First-principles data

C at the Σ7(321)[-111] symmetric tilt GB in fcc Cu (interstitial, 4.18 solute atoms per nm²) was studied in r2SCAN meta-GGA, where its shortest C-Cu distance equals 2.01 Å, its Bader charge of the C solute equals -1.02 e and its expansion normal to the boundary, relative to the clean one equals 0.07 Å.